{"compound": "Ga2SSeTe", "space_group": "Cc", "system": "bromine atom occupying a selenium lattice site, 1/6 substitution", "method": "SCAN+rVV10", "remark": "doubtful: it includes the strain energy of another functional's geometry", "substitutional energy [eV]": 1.20}